Calculated properties

According to r2SCAN+rVV10, bcc Bi has a DOS at the Fermi level of 0.62 per eV per atom.
According to r2SCAN+rVV10, Tl₃Au₂Br₇ (I4/mmm) has a DOS at the Fermi level of 0.12 per eV per atom.
At the DFT-r2SCAN level, Ti₄RhIr (C2/m) shows a DOS at the Fermi level of 0.39 per eV per atom.
According to DFT-r2SCAN, Ba₂NiCuN (P4/mmm) has a DOS at the Fermi level of 0.45 per eV per atom.